{"compound": "CuScSi", "space_group": "P6_3mc", "method": "r²SCAN", "net spin moment [μB/atom]": 0.00}
{"compound": "lutetium oxyiodide", "space_group": "P4/nmm", "method": "optB86b-vdW", "enthalpy of formation [eV per atom]": -2.76}